According to DFT (r2SCAN), tetragonal Mo4P5 [No. 109] has a ΔE_f of -0.50 eV atom⁻¹. According to an estimate of Ce³⁺'s light (r2SCAN+U ΔSCF and a learned potential's force constants, scaled to measurement), Rb2GdScO4 [P-31m] has a predicted energy of the 5d–4f luminescence of Ce³⁺ of 1.72 eV. According to hybrid DFT (HSE06), SrLaPrCo2ThO8 [Cm] (remark: 4f levels left out) has a calculated E_g of 3.02 eV. At the RPA, on RPBE's structures level, the (001) surface of tetragonal ZnCu4 [No. 139] (sites: 1) shows a RPA adsorption energy of H of -0.09 eV, a RPA adsorption energy of Cl of -1.34 eV and a hydrogen adsorption energy minus chlorine adsorption energy within the random-phase approximation (RPA) of 1.26 eV. According to hybrid DFT (HSE06), orthorhombic WO3 [No. 31] has a calculated E_g^dir of 3.91 eV. Experiment gives WO3 (P21/c) a smallest direct gap of 3.5 eV (direct optical gap, photoelectrochemical). At the r2SCAN+U level, the (110) surface of Na2Ca6Mn8H3Si15BO45 [P1] shows a specific surface energy of 0.82 J/m^2. At the learned potential, on a structure that it relaxed and DFT didn't level, the (100) surface of tetragonal Pd16Hf5ScSi7 [No. 123] shows a carbon adsorption energy predicted by a machine-learning interatomic potential on a structure optimised by the potential rather than by DFT of 1.11 eV. At the learned potential, on a structure that it relaxed and DFT didn't level, the (0001) surface of rhombohedral Ta4Ni3Ba8O24 [No. 166] (slab: large) shows an OH adsorption energy E_ads by machine-learned force field (MLFF-optimised geometry, not re-optimised with DFT) of 2.19 eV, a H2O adsorption energy E_ads by machine-learned force field (MLFF-optimised geometry, not re-optimised with DFT) of -0.94 eV and an E_ads(OH) − E_ads(H2O) (MLIP energies, MLIP-relaxed geometry, no DFT relaxation) of 3.12 eV. At the DFT (r2SCAN) level, the (01-15) surface of La2NS [R-3m] shows a specific surface energy of 0.74 J/m^2. According to r2SCAN+rVV10, monoclinic MgCuAgSiTe4 [No. 7] has a ΔE_f of -0.31 eV atom⁻¹. According to DFT (r2SCAN), TaSbO5 [Cc] has a crystal density of 7.72 g/cm3, a decomposition energy ΔE_d (compound minus competing phases) of -18 meV/atom and a crystal binding energy relative to isolated atoms of 5.80 eV atom⁻¹. According to r2SCAN+rVV10, tetragonal SnThYBaNS [No. 129] has a G-modulus of 31 GPa and a tensile modulus of 81 GPa.